compound	space group	case	lab value	theory	remark	formation energy [eV/atom]
cubic strontium platinum germanide SrPtGe	P213, No. 198	-	-	DFT (PBEsol)	-	-0.89
Si2Te3	P-31m	-	Si2Te3 (P-31c): formation enthalpy -18.6 kcal/mol (298 K)	rVV10	-	0.05
trigonal ordered LaAgSi0.5Sn0.5	P3m1, No. 156	-	-	DFT (r2SCAN)	doubtful: it includes the strain energy of another functional's geometry	-0.64
tetragonal intermetallic Hf4Fe	I4/m, No. 87	-	-	DFT (r2SCAN)	-	0.00
Ta2VRh3Ni6	C2/m	-	-	DFT (PBEsol)	-	-0.40
orthorhombic Ca4Ag2CN	Amm2, No. 38	-	-	DFT (PBEsol)	-	-0.21
Au3Ag2In2	P-1	-	-	MS-B86bl	doubtful: it includes the strain energy of another functional's geometry	-0.13
orthorhombic ordered Ga0.5Al0.5As0.5Sb0.5	Pmm2, No. 25	-	-	rVV10	doubtful: it includes the strain energy of another functional's geometry	-0.25
Sc3Zr	P63/mmc	-	-	r²SCAN+D3(BJ)-ATM	-	0.00
Hf2Zr2S7Se	Cm	sheet, 1 layer	-	HSE06+D3(BJ)	doubtful: it includes the strain energy of another functional's geometry	-1.67
Hf6Co4Cu5Au	Amm2	-	-	PET-OMat-S (machine-learned potential)	-	-0.32
Zr2CoGe2	C2/m	-	-	DFT (PBEsol)	-	-0.83